Q: What does r2SCAN meta-GGA give for tetragonal TbNi4P2 (P4_2/mnm, tetragonal)?
A: The ⟨V_Bader⟩(Tb) is 14.5 Å3, the ⟨V_Bader⟩(Ni) is 11.2 Å3 and the ⟨V_Bader⟩(P) is 15.1 Å3.

Task: estimate the r2SCAN+rVV10 result for HgO2 (C2/m).
Answer: ⟨V_Bader⟩(Hg) 20.0 Å3 and ⟨V_Bader⟩(O) 11.3 Å3